Computed values

C₁₄H₂₆AuF₆N₁₀Ni₂O₄P (P1̄) | r2SCAN+rVV10 | elastic stiffness constant C45: 3.4 GPa | elastic stiffness constant C46: -0.8 GPa | elastic stiffness constant C56: -0.7 GPa
BaAu₂Zn₂In (P3̄m1) | r²SCAN | unscreened Drude plasma energy: 5.53 eV | minimum principal-axis bare plasma energy ħω_p,min: 1.36 eV | energy of the lowest-lying plasmon: 8.94 eV | −Re(ε)/Im(ε) at a wavelength of 633 nm: 0.12 | percentage of solar radiation absorbed by an opaque slab: 33 % | luminous transmittance of a 10 nm thick film: 22 %
C₃H₈CaNO₇P (P2₁) | r2SCAN+rVV10 | NN O–H separation: 0.98 Å | NN N–H separation: 1.03 Å | NN C–H separation: 1.09 Å | NN C–O separation: 1.24 Å | NN P–O separation: 1.51 Å | NN Ca–O separation: 2.28 Å
RbScIn₂Br₆ (R3̄) | r2SCAN+SOC | valence-band spin-splitting energy: 0.00 meV | valence-band spin-splitting coefficient α: 0.00 eV Å | spin splitting ΔCB: 0.00 meV | linear spin-splitting coefficient of the conduction band: 0.00 eV Å